Calculated properties

TiSi2O6 glass, one CO2 molecule, at one cell's bottleneck, in a ring of 3 Ti, 3 Si and 6 O atoms, centred 2.28 Å from the nearest atom of the undisturbed glass, closest contact O to O 2.58 Å by r2SCAN+rVV10 (remark: not checked against measurements; a learned potential made the glass; for the intact gas, which may also react with the glass) → activation energy for permeation, from the gas phase to the top of the easiest path through the glass 0.74 eV, E_a for diffusion (highest transition state on the easiest route through the glass vs. the most stable site) 1.26 eV, ZPVE contribution to the permeation energy barrier 0.04 eV
amorphous Y2O3, one Ar atom, at one cell's bottleneck, centred 1.69 Å from the nearest atom of the undisturbed glass, closest contact Ar to O 2.68 Å by r2SCAN+rVV10 (remark: not checked against measurements; a learned potential made the glass; bonds of the glass change; what the saddle joins is unconfirmed; a lower path may be missing; the top is approximate, as no saddle converged) → activation energy for permeation, from the gas phase to the top of the easiest path through the glass 3.88 eV, E_a for diffusion (highest transition state on the easiest route through the glass vs. the most stable site) 3.35 eV, ZPVE contribution to the permeation energy barrier 0.03 eV
porous carbon-doped oxide (SiCOH) with a methyl-to-silicon ratio of 2:3 (Si27C18O45H54 supercell), one NO molecule, at one cell's bottleneck, centred 2.99 Å from the nearest atom of the undisturbed glass, closest contact N to H 2.86 Å by PBE0-D3(BJ) on r2SCAN+rVV10 geometries (remark: not checked against measurements; the glass is a bond-switching model; the search can miss sites where the gas takes an electron or reacts; a lower path may be missing; the top is approximate, as no saddle converged) → activation energy for permeation, from the gas phase to the top of the easiest path through the glass -0.13 eV, E_a for diffusion (highest transition state on the easiest route through the glass vs. the most stable site) 0.10 eV
GeO2 glass, one He atom, at one cell's bottleneck, in a ring of 8 Ge and 8 O atoms, centred 1.98 Å from the nearest atom of the undisturbed glass, closest contact He to O 2.28 Å by PBE0-D3(BJ) on r2SCAN+rVV10 geometries (remark: not checked against measurements; a learned potential made the glass) → activation energy for permeation, from the gas phase to the top of the easiest path through the glass 0.39 eV, E_a for diffusion (highest transition state on the easiest route through the glass vs. the most stable site) 0.45 eV
Al2O3 glass, one triplet O2 molecule by r2SCAN on r2SCAN+rVV10 geometries (remark: not checked against measurements; a learned potential made the glass; the search can miss sites where the gas takes an electron or reacts; for the intact gas, which may also react with the glass; in some cells the gas reacts beyond the saddle, or the gas is partly an ion, which semilocal DFT favours, or some of the gas's spin passes to the glass, or a lower path may be missing, or what the saddle joins is unconfirmed, or the barrier is only a lower bound for its path, or the top is approximate, as no saddle converged, or the gas only turns or shifts at the saddle) → gas permeation barrier, taken as the maximum insertion energy along the easiest path through the glass with respect to the free gas (median of 5 supercells) 4.75 eV, energy barrier for diffusion along the easiest path through the glass (highest point minus lowest-energy site, median of 5 supercells) 3.94 eV
GeSe2 glass, one CH4 molecule, at one cell's bottleneck, in a ring of 10 Ge and 10 Se atoms, centred 2.56 Å from the nearest atom of the undisturbed glass, closest contact H to Se 2.61 Å by rev-vdW-DF2 on r2SCAN+rVV10 geometries (remark: not checked against measurements; a learned potential made the glass) → activation energy for permeation, from the gas phase to the top of the easiest path through the glass 0.42 eV, E_a for diffusion (highest transition state on the easiest route through the glass vs. the most stable site) 0.62 eV
borosilicate glass with an atomic ratio B:Si = 4:15 (modeled as Si30B8O72), one N2 molecule, at one cell's bottleneck, in a ring of 8 Si, 2 B and 10 O atoms, centred 1.86 Å from the nearest atom of the undisturbed glass, closest contact N to O 2.54 Å by rev-vdW-DF2 on r2SCAN+rVV10 geometries (remark: not checked against measurements; the glass is a bond-switching model) → activation energy for permeation, from the gas phase to the top of the easiest path through the glass 1.25 eV, E_a for diffusion (highest transition state on the easiest route through the glass vs. the most stable site) 1.52 eV
amorphous Al2SiO5, one Ne atom, at one cell's bottleneck, in a ring of 2 Al, 3 Si and 5 O atoms, centred 1.62 Å from the nearest atom of the undisturbed glass, closest contact Ne to O 2.20 Å by rev-vdW-DF2 on r2SCAN+rVV10 geometries (remark: not checked against measurements; a learned potential made the glass) → activation energy for permeation, from the gas phase to the top of the easiest path through the glass 1.82 eV, E_a for diffusion (highest transition state on the easiest route through the glass vs. the most stable site) 1.66 eV
amorphous GeS2, one Xe atom by rev-vdW-DF2 on r2SCAN+rVV10 geometries (remark: not checked against measurements; a learned potential made the glass; in some cells the barrier is only a lower bound for its path, or the top is approximate, as no saddle converged) → gas permeation barrier, taken as the maximum insertion energy along the easiest path through the glass with respect to the free gas (median of 5 supercells) 0.86 eV, energy barrier for diffusion along the easiest path through the glass (highest point minus lowest-energy site, median of 5 supercells) 1.03 eV
Ga2O3 glass, one N2 molecule, at one cell's bottleneck, in a ring of 6 Ga and 6 O atoms, centred 1.16 Å from the nearest atom of the undisturbed glass, closest contact N to O 2.31 Å by rev-vdW-DF2 on r2SCAN+rVV10 geometries (remark: not checked against measurements; a learned potential made the glass; bonds of the glass change; for the intact gas, which may also react with the glass; a lower path may be missing) → activation energy for permeation, from the gas phase to the top of the easiest path through the glass 5.07 eV, E_a for diffusion (highest transition state on the easiest route through the glass vs. the most stable site) 3.95 eV
Ta3N5 glass, one He atom, at one cell's bottleneck, in a ring of 4 Ta and 4 N atoms, centred 1.66 Å from the nearest atom of the undisturbed glass, closest contact He to N 1.94 Å by r2SCAN+rVV10 (remark: not checked against measurements; a learned potential made the glass) → activation energy for permeation, from the gas phase to the top of the easiest path through the glass 1.95 eV, ZPVE contribution to the permeation energy barrier 0.09 eV
amorphous carbon-doped silicon oxide (SiCOH) with a methyl/Si molar ratio of unity (represented by Si22C22O33H66), one Cl2 molecule, at one cell's bottleneck, centred 1.09 Å from the nearest atom of the undisturbed glass, closest contact Cl to H 2.66 Å by r2SCAN+rVV10 (remark: not checked against measurements; the glass is a bond-switching model; for the intact gas, which may also react with the glass; a lower path may be missing) → activation energy for permeation, from the gas phase to the top of the easiest path through the glass 0.96 eV, E_a for diffusion (highest transition state on the easiest route through the glass vs. the most stable site) 1.34 eV, ZPVE contribution to the permeation energy barrier 0.03 eV